First-principles data

DFT (r2SCAN) run on junction of (0001)-oriented hcp titanium with (110)-oriented bcc molybdenum, the lowest in energy of 3 small samples, listed from the bottom up, matched at 14:15 surface cells, strained by up to 0.7%, close-packed rows parallel, with about 50% of the atoms exchanged at random between the two interfacial planes (remark: the mixing is imposed, and needn't be stable) finished: shortest Ti–Mo bond length at the Ti(bottom)/Mo(top) interface = 2.62 angstrom
DFT (r2SCAN) run on Σ19 (116)[1-10] symmetric tilt bicrystal of bcc Mo with Ti at the grain boundary, sitting substitutionally on Mo positions, solute excess counted as 3.27 solute atoms per nm² finished: minimum Ti-Mo distance = 2.61 angstrom, Bader charge on the titanium solute = 1.26 e, segregation-induced normal expansion of the grain boundary, relative to the undecorated boundary = -0.03 angstrom